Calculated properties

| Formula | Symmetry | System | Method | Surface formation energy [J/m2] |
|---|---|---|---|---|
| BaNCSCl | P21/m | (010) surface, 6.9 Å film | PET-OMAD-S+D3(BJ) (machine-learned potential) | 0.5 |
| Fe2CoNi(1 1 0) | #123 | 5.4 Å film | MACE-MPA-0 (machine-learned potential) | 2.3 |